We ran HISS on Fe at a substitutional site in cubic diamond (C) (overall spin moment 1 μB when the defect charge is +1, 0 μB when it is 0) (remark: such values missed their lab check) and found that its Eem^vert (e⁻ capture, initial q = +1) is 5.32 eV, its Franck-Condon photoionization energy for electron release from charge 0 is 5.45 eV, its vertical optical emission energy, defect to valence band, charge 0 before capture is 0.57 eV and its optical ionization energy (vertical) for hole detrapping from charge +1 is 0.70 eV.
We ran HSE on Mo incorporated on the Ga sublattice in wurtzite GaN [P6₃mc, hexagonal] (overall spin moment 1 μB when the defect charge is +2, 2 μB when it is +1) (remark: such energies were too low in their lab check) and found that its Eem^vert (e⁻ capture, initial q = +2) is 1.32 eV, its Franck-Condon photoionization energy for electron release from charge +1 is 2.58 eV, its vertical optical emission energy, defect to valence band, charge +1 before capture is 0.63 eV and its optical ionization energy (vertical) for hole detrapping from charge +2 is 1.89 eV.
When Al on La's site in hexagonal La2O3 [P-3m1] (net spin 1 μB at charge +1 and 0 μB at charge 0) is calculated with HISS (remark: the host also self-traps holes; such values missed their lab check), the vertical optical emission energy, defect to valence band, charge 0 before capture is 0.10 eV and the optical ionization energy (vertical) for hole detrapping from charge +1 is 2.53 eV.
We ran HISS on a Hf-site vacancy in monoclinic HfO₂ (overall spin moment 1 μB when the defect charge is -3, 0 μB when it is -4) (remark: one charge is never the lowest (negative U); the host also self-traps holes; such values missed their lab check) and found that its vertical optical emission energy, defect to valence band, charge -4 before capture is 0.94 eV and its optical ionization energy (vertical) for hole detrapping from charge -3 is 4.27 eV.
When Bi at a substitutional site in diamond cubic Si [Fd3̄m, cubic] (overall spin moment 0 μB when the defect charge is +1, 1 μB when it is 0) is calculated with HISS (remark: depends on the cell's size; such values missed their lab check), the vertical optical emission energy, defect to valence band, charge 0 before capture is 1.39 eV and the optical ionization energy (vertical) for hole detrapping from charge +1 is 1.41 eV.
We ran HSE on Mn incorporated on the Ga sublattice in monoclinic Ga₂O₃ (6-fold O-coordinated Ga site, mean distance 2.00 Å, total magnetic moment 3 μB for q = +1 and 4 μB for q = 0) (remark: the host also self-traps holes; such energies were too low in their lab check) and found that its vertical optical emission energy, defect to valence band, charge 0 before capture is 0.86 eV and its optical ionization energy (vertical) for hole detrapping from charge +1 is 3.46 eV.
When a complex of N at a substitutional site and a Ge vacancy in diamond-cubic Ge [Fd3̄m, cubic] (overall spin moment 0 μB when the defect charge is -1, 1 μB when it is -2) is calculated with HISS (remark: the spin is unsure; such values missed their lab check), the Eem^vert (e⁻ capture, initial q = -1) is 0.35 eV, the Franck-Condon photoionization energy for electron release from charge -2 is 0.60 eV, the vertical optical emission energy, defect to valence band, charge -2 before capture is 0.47 eV and the optical ionization energy (vertical) for hole detrapping from charge -1 is 0.71 eV.
When Hf on Si's site next to a vacancy of O in alpha-quartz SiO2 [P3221] (net spin 0 μB at charge +2 and 1 μB at charge +1, in a metastable form at charge +2) is calculated with HISS (remark: one charge is never the lowest (negative U); such values missed their lab check), the Eem^vert (e⁻ capture, initial q = +2) is 3.07 eV and the optical ionization energy (vertical) for hole detrapping from charge +2 is 5.90 eV.
We ran DD-r²SCAN on Bi on In's site in bixbyite In2O3 [Ia-3] (on the In site with 6 O neighbours at a mean 2.19 Å, net spin 1 μB at charge +1 and 0 μB at charge 0) (remark: the host also self-traps holes; such values missed their lab check) and found that its vertical optical emission energy, defect to valence band, charge 0 before capture is 1.39 eV and its optical ionization energy (vertical) for hole detrapping from charge +1 is 3.02 eV.
When Re incorporated on the Zr sublattice in monoclinic ZrO₂ [P2₁/c, monoclinic] (overall spin moment 2 μB when the defect charge is +1, 3 μB when it is 0) is calculated with r²SCAN (remark: a lower electronic state was found; such energies were too low in their lab check), the Eem^vert (e⁻ capture, initial q = +1) is 0.28 eV and the Franck-Condon photoionization energy for electron release from charge 0 is 3.03 eV.
We ran HISS on K incorporated on the Zn sublattice in B4 ZnO (overall spin moment 1 μB when the defect charge is 0, 0 μB when it is -1) (remark: such values missed their lab check) and found that its Eem^vert (e⁻ capture, initial q = 0) is 1.48 eV and its optical ionization energy (vertical) for hole detrapping from charge 0 is 1.98 eV.
When Mn incorporated on the Hf sublattice in ordered Hf₀.₅Zr₀.₅O₂ [Pc, monoclinic] (overall spin moment 3 μB when the defect charge is 0, 4 μB when it is -1) is calculated with HISS (remark: the host also self-traps holes; such values missed their lab check), the vertical optical emission energy, defect to valence band, charge -1 before capture is 0.60 eV and the optical ionization energy (vertical) for hole detrapping from charge 0 is 3.71 eV.
We ran HSE on a complex of a Si-site vacancy and F in an interstitial position in zinc-blende Si₀.₅Ge₀.₅ (ordered alloy, total magnetic moment 1 μB for q = 0 and 2 μB for q = -1) (remark: the same atoms are lower as another defect; the spin is unsure; such energies were too low in their lab check) and found that its Eem^vert (e⁻ capture, initial q = 0) is 0.32 eV, its Franck-Condon photoionization energy for electron release from charge -1 is 0.61 eV, its vertical optical emission energy, defect to valence band, charge -1 before capture is 0.48 eV and its optical ionization energy (vertical) for hole detrapping from charge 0 is 0.77 eV.
We ran r²SCAN on a complex of H in an interstitial position and O in an interstitial position in beta-Si₃N₄ (μ_tot(q = 0) = 1 μB, μ_tot(q = -1) = 0 μB, q = 0 in a metastable atomic configuration) (remark: one charge is never the lowest (negative U); such energies were too low in their lab check) and found that its Eem^vert (e⁻ capture, initial q = 0) is 3.13 eV and its optical ionization energy (vertical) for hole detrapping from charge 0 is 1.86 eV.
We ran HSE on a complex of Sn incorporated on the In sublattice and an O-site vacancy in InGaZnO₄ [P2/m, monoclinic] (ordered-cation model, In site coordinated by 6 O at 2.19 Å on average and O site by 3 In and 1 Zn at 2.12 Å on average, total magnetization 1 μB (q = +2) and 0 μB (q = +1)) (remark: one charge is never the lowest (negative U); the pair isn't bound at some charges; such energies were too low in their lab check) and found that its Eem^vert (e⁻ capture, initial q = +2) is 0.16 eV, its Franck-Condon photoionization energy for electron release from charge +1 is 2.11 eV, its vertical optical emission energy, defect to valence band, charge +1 before capture is 0.91 eV and its optical ionization energy (vertical) for hole detrapping from charge +2 is 2.86 eV.
We ran HISS on Mn incorporated on the Si sublattice in 4H-SiC (hexagonal Si site, spin moment 2 μB in charge state +1 and 3 μB in charge state 0) (remark: such values missed their lab check) and found that its Eem^vert (e⁻ capture, initial q = +1) is 2.21 eV, its Franck-Condon photoionization energy for electron release from charge 0 is 2.90 eV, its vertical optical emission energy, defect to valence band, charge 0 before capture is 0.78 eV and its optical ionization energy (vertical) for hole detrapping from charge +1 is 1.47 eV.